First-principles data

According to SG4, Ru6Al5Sn [Cmmm, orthorhombic] has a density of states within about 0.4 eV of the Fermi level of 0.704 states/eV per atom.
At the HSE06 level, ZrMn6Ge6 [P6/mmm, hexagonal] (120° spin configuration) shows a calculated band gap of 0.00 eV.